According to r²SCAN+rVV10, AsH₃ adsorbate on a clean MgO(100) substrate (coverage 0.71 per nm², intact) has a shortest As(adsorbate)-Mg(surface) bond length of 3.02 Å and a largest change in arsenic-hydrogen bond length on adsorption of 0.007 Å.